First-principles data

HSE06 on r²SCAN geometries gives an O atom (of a hydroxyl; neighbours Zn at 1.99 Å (which has 4 O), Zn at 2.14 Å (5 O), In at 2.39 Å (6 O); H at 0.975 Å; 0.97 Å from the defect) at interstitial H (charge -1; as a hydroxyl; nearest metals Zn at 2.4 Å, In at 2.5 Å, Zn at 2.6 Å, In at 2.7 Å and Zn at 2.7 Å) in In-Zn-O in the amorphous phase (In:Zn at. ratio 1:2) (remark: such values missed their lab check; a learned potential made the glass; it may ionize in a larger cell; metals trap two of the electrons, and in HSE06 such forms are almost never as stable as charge +1) a ¹⁷O C_Q of -6.37 MHz and an asymmetry parameter of the nuclear quadrupole interaction of 0.18.
r²SCAN with HSE06 band edges predicts that a B interstitial defect in ordered ZnSe0.25S0.75 (space group P-43m, no. 215) (alloy with ordered site occupancies) (remark: a lower state may be missing; an unsure finite-size correction) has a ZPL position for hole capture by a center of charge +2 of 1.53 eV, a structural relaxation energy after a defect of charge +2 captures a hole of 0.72 eV, an avg. phonon energy (h⁺ capture at q = +2) of 44 meV, a lower bound on the electron–phonon coupling strength (Huang–Rhys S) for hole capture at defect charge +2 of 16.4, a classical NMP hole-capture barrier (initial charge state +2) of 0.23 eV and a luminescence band width at 300 K for capture of a hole by the defect with charge +2 of 0.50 eV.
PBEsol on r²SCAN geometries predicts that Ge-for-Ta substitution in amorphous Ta75Si25 (averaged over the different sites) (remark: not checked against measurements; a learned potential made the glass; only 2 sites gave a value; sites were chosen for an easy hop of the host's atom) has a binding energy of the solute–V_Ta pair at neighbouring sites (positive = bound) of -0.14 eV, an energy barrier for hopping into an adjacent Ta vacancy of 0.51 eV and a vacancy-hop activation energy relative to Ta self-diffusion (migration barrier difference minus binding energy) of 0.26 eV.
G0W0@ωB97X-D3(BJ)//ωB97X-D3(BJ) predicts that gaseous CoS (name: cobalt monosulfide) (remark: not checked against measurements) has an IE of occupied level 13, numbered from the top with degenerate levels merged of 20.2 eV.
r²SCAN on r²SCAN+rVV10 geometries gives an O atom (in C3H9O4Si; bonded to O and Si; accepting an H bond from O) of the adsorbed product of the step O-SiHMe(OEt)* + O3 → O-SiMe(OEt)(OOOH)* (earlier: SiHMe(OEt)2 binds at O-H and loses OEt as EtOH) on α-cristobalite SiO2(101) with 4.9 single silanols per nm² (coverage 0.61 per nm²) (remark: the product may have lower forms) a Bader charge on O in the ground state of -0.88 e.
r²SCAN gives a free-standing 0.93 nm diameter [100] nanowire of molybdenum nitride (Mo2N) (space group I4_1/amd, no. 141) (24 atoms per unit cell, composition Mo16N8, T = 300 K, transport along the wire axis) (remark: not checked against measurements) a ballistic Landauer conductance at μ − EF = -0.2 eV of 5.57 G₀, a ballistic Landauer conductance at μ − EF = -0.1 eV of 4.41 G₀, a ballistic Landauer conductance at μ − EF = +0.1 eV of 5.87 G₀ and a ballistic Landauer conductance at μ − EF = +0.2 eV of 3.72 G₀.
LC-ωPBE-D3(BJ)/SMD//B3LYP-D4 with no outer waters predicts that the aqueous conversion of [Ce(SO4)(H2O)7]²⁺ (tricapped trigonal prismatic, singlet, ligand bound by 2 sulfuryl O) to [Ce(SO4)(H2O)6]²⁺ (dodecahedral, singlet, ligand bound by 2 sulfuryl O) (balanced by liquid water; ligand, in any protonation state: sulfate) (remark: not checked against measurements) has a ΔG°(25 °C) of 0.1 kJ mol⁻¹.
HSE06 on r²SCAN geometries predicts that an O atom (bonded to 2 Ga and 1 Zn; 3.27 Å from the defect) at interstitial H (charge -1; as a hydroxyl; nearest metals Ga at 2.5 Å, Zn at 2.5 Å, Zn at 2.6 Å, Ga at 2.7 Å and In at 2.9 Å) in amorphous indium gallium zinc oxide with an atomic ratio of In:Ga:Zn = 1:3:2 (remark: such values missed their lab check; a learned potential made the glass; metals trap two of the electrons, and in HSE06 such forms are almost never as stable as charge +1; includes a lasting rearrangement of the glass; the sign means little, as η is near 1) has a ¹⁷O C_Q of -2.49 MHz.
r²SCAN+rVV10 gives the band of the C-C stretch of CH bonded to two C and Ru (mixed with the bend of CH bonded to two C and Ru; C-C stretch of CH2 bonded to two C; the highest in wavenumber of 3 such; one mode per cell) at the reacting site after the step Si-H* + Ru(EtCp)(dmpd) → Si-Ru(EtCp)* + Hdmpd (dmpd = 2,4-dimethylpentadienyl) on Si(100)-(2×1), with one H on each dimer atom (1.2 nm² cell) (remark: the product may have lower forms) an average length of the bonds undergoing the stretching vibration of 1.428 angstrom, a Cartesian force constant of the bonded pair projected onto the bond axis of 27.7 eV/Å² and a weight of the assigned motion in the band of 35 %.
HSE06-D3(BJ)//r²SCAN+rVV10 predicts that the etch step (*Ge)2(*GeBr)GeBr + H2O(g) + H2O(g) → (*Ge)2(*GeBr)Ge(OH) + HBr(g) + H2O(g) (H2O replacing Br, with a second H2O as the proton's relay) on Ge(100)(2×1) with two Br atoms per dimer (one on each Ge) (1.28 nm² supercell) (remark: its k-points omit Γ, so the gap may be too wide; the saddle may be that of another motion) has a calculated Eg of the thin slab at the TS, surface states included of 1.60 eV.
r²SCAN predicts that the complex formed by Ga on the Zr site and Ta on the Zr site in monoclinic ZrO2 (space group P2_1/c, no. 14) (most favourable atomic arrangement for each defect charge) (remark: not checked against measurements) has a defect relaxation volume for q = 0 of -6.0 Å3, a rate of change of formation energy with (001) in-plane biaxial tensile strain at charge 0 of 215 meV/% and a slope of defect formation energy vs. axial tensile strain, uniaxial stress in the [100] direction, q = 0 of 39 meV/%.
transition-state theory with Eckart tunneling on ωB97M-V//ωB97X-D3(BJ) predicts that the gas-phase ligand-exchange reaction MoOF4 + TiCl4 → MoOClF3 + TiCl3F (remark: not checked against measurements; part of the path wasn't followed, so the barrier may be higher) has a log10 rate constant (cm3 molecule-1 s-1, 100 °C, high-P limit) of -17.5, a log10 rate constant (cm3 molecule-1 s-1, 200 °C, high-P limit) of -16.8, a log10 rate constant (cm3 molecule-1 s-1, 300 °C, high-P limit) of -16.4 and a log10 rate constant (cm3 molecule-1 s-1, 400 °C, high-P limit) of -16.1.